* PtSTe [P3m1]: SCAN density of states within about 0.4 eV of the Fermi energy 0.223 states/eV per atom
* Co₃Pt₂Ni₃ [P4mm], zinc replacing cobalt (next to 4 Co, 4 Ni and 4 Pt), dopant: Zn, 8.33%: DFT (PBEsol) density of states within about 0.4 eV of the Fermi energy 1.214 states/eV per atom, spin polarization near the Fermi level -49.46 %, total magnetic moment per cell 29.17 μB, maximum atom-resolved spin moment 1.791 μB
* FePt4Ni3 [P-4m2], neutral Fe vacancy, 32-atom cell: DFT-LDA density of states within about 0.4 eV of the Fermi energy 1.368 states/eV per atom, spin polarization near the Fermi level -18.06 %, maximum atom-resolved spin moment 2.843 μB
* TiZrCN [P4mm], V substituting for Zr (next to 5 C and 1 N), 12.5% V: revTPSS density of states within about 0.4 eV of the Fermi energy 0.292 states/eV per atom
* rock-salt HfC: PBE+rVV10L density of states within about 0.4 eV of the Fermi energy 0.145 states/eV per atom
* NbPt₂Si₃ [Pmc2₁], hafnium replacing niobium, 1 out of 4: r2SCAN meta-GGA density of states within about 0.4 eV of the Fermi energy 0.312 states/eV per atom
* Sn₂CGe [P-4m2], antimony replacing germanium, 1 out of 8: r2SCAN meta-GGA density of states within about 0.4 eV of the Fermi energy 0.145 states/eV per atom
* ScOs2 [P63/mmc], Zr substituting for Sc, 25% Zr: DFT (PBE) density of states within about 0.4 eV of the Fermi energy 0.939 states/eV per atom